DFT results

An O atom (neighbours Ga at 1.88 Å (which has 5 O), Ga at 2.01 Å (5 O), Ga at 2.03 Å (5 O), Zn at 2.18 Å (5 O)) in In-Ga-Zn oxide (amorphous, 1:3:2 metal atomic ratio) (defect-free quenched configuration #7) was studied in r2SCAN ΔSCF (remark: not checked against measurements; a learned potential made the glass), where its O 1s core-level binding energy shift relative to the O average in the defect-free film equals -0.12 eV.

An O atom (of a hydroxyl; neighbours Ga at 1.98 Å (which has 5 O), In at 2.14 Å (6 O); H at 0.988 Å; 0.99 Å from the defect) at interstitial H (charge -1; as a hydroxyl; nearest metals Ga at 2.5 Å, In at 2.6 Å, Zn at 2.8 Å, Zn at 2.9 Å and In at 3.1 Å) in amorphous InGaZnO4 was studied in HSE06 ΔSCF on r2SCAN geometries (remark: a learned potential made the glass; it may ionize in a larger cell; metals trap two of the electrons, and in HSE06 such forms are almost never as stable as charge +1; without the cell's charged background, about 0.2 eV higher per unit of positive charge), where its O 1s core-level binding energy shift relative to the O average in the defect-free film equals 0.74 eV.

Within HSE06 ΔSCF on r2SCAN+rVV10 geometries, an O atom (in CO2; bonded to C, and to Si of the surface) of reacted CO2 (turned into C2H3O2 (with CH3 from the slab, on Si)) on Si(111), with one CH3 on each top Si atom (coverage 0.87 per nm²) (remark: not checked against measurements; other products may be lower) is found to have a ΔE_B(O 1s) relative to C-bonded O in CO2 gas of -4.83 eV.

Within HSE06 ΔSCF on r2SCAN geometries, an As_Si center in α-quartz O2Si (space group P3221) (charge +1, atom: O with 1 As at 1.68 Å and 1 Si at 1.68 Å, 1.7 Å from the defect) (remark: such values missed their lab check) is found to have an O 1s core-level shift relative to the perfect crystal of 2.10 eV.